Crystal; System; Functional; Remark; ⁷¹Ga NMR quadrupolar coupling parameter C_Q [MHz]; η (EFG)
amorphous InGaO_x (In/Ga = 1/5); "Ga atom (neighbours O at 1.87, 1.91, 1.91 and 1.95 Å; H at 1.74 Å; nearest metal Ga at 2.76 Å; 1.74 Å from the defect) at an O vacancy with two H 4.2 and 7.2 Å away (charge +2; as one H on metal and a hydroxyl; the missing O was bonded to 3 Ga; the metals nearest to the vacant site are Ga at 1.9 Å, Ga at 2.2 Å, Ga at 2.3 Å, Ga at 3.0 Å and Ga at 3.0 Å)"; r2SCAN meta-GGA; "such values missed their lab check; a learned potential made the glass"; 18.5; 0.34
amorphous In-Ga-Zn-O (In:Ga:Zn = 2:1:2); "Ga atom (bonded to 4 O; 3.55 Å from the defect) (the lower in coupling of 2 such) at an O vacancy with one H 2.2 Å away (charge -1; as H on metal; the missing O was bonded to 2 In and 1 Zn; the metals nearest to the vacant site are Zn at 1.7 Å, In at 2.0 Å, In at 2.4 Å, Zn at 2.9 Å and Ga at 3.5 Å)"; r2SCAN meta-GGA; "such values missed their lab check; a learned potential made the glass; metals trap two of the electrons, and in HSE06 such forms are almost never as stable as charge +1"; -19.8; 0.32